DFT results

DFT (LDA) gives Ca3AlO (space group Pm-3m) (+0.5% uniaxial strain along [110]) a wavenumber of the lowest-lying optical phonon at the Brillouin zone centre (negative if imaginary) of 145.6 cm^-1.

DFT (PBEsol) predicts that Sc₂SeS (space group #194) has a wavenumber of the lowest-lying optical phonon at the Brillouin zone centre (negative if imaginary) of 106.2 cm^-1, a phonon-induced electrical resistivity parallel to the basal plane at room temperature of 27.52 uOhm cm, a phonon-limited resistivity along the c axis at room temperature of 65.81 uOhm cm, an EPC constant λ of 0.229 and a mean free path le of conduction electrons at room temperature of 10.01 nm.

SevenNet-l3i5+D3(BJ) (machine-learned potential) predicts that Zn6S3Se2Te (space group P3m1) has a wavenumber of the lowest-lying optical phonon at the Brillouin zone centre (negative if imaginary) of 22.40 cm^-1.

hybrid DFT (HSE06) predicts that InGa₃P₂Sb₂ (space group #6) (-3% uniaxial strain along [100]) has a wavenumber of the lowest-lying optical phonon at the Brillouin zone centre (negative if imaginary) of 19.49 cm^-1.

DFT (PBEsol) gives In₂GaN₃ (space group #156) a wavenumber of the lowest-lying optical phonon at the Brillouin zone centre (negative if imaginary) of 69.52 cm^-1.

WC predicts that CdHg₃Te₄ (space group #115) has a wavenumber of the lowest-lying optical phonon at the Brillouin zone centre (negative if imaginary) of 24.47 cm^-1.

DFT (r2SCAN) gives A15 V3Ir (space group Pm-3n) (-1.5% uniaxial strain along [001]) a wavenumber of the lowest-lying optical phonon at the Brillouin zone centre (negative if imaginary) of 138.9 cm^-1.

hybrid DFT (HSE06) predicts that Ca₂BiBr (space group #166) (+1% uniaxial strain along [0001]) has a wavenumber of the lowest-lying optical phonon at the Brillouin zone centre (negative if imaginary) of 25.29 cm^-1.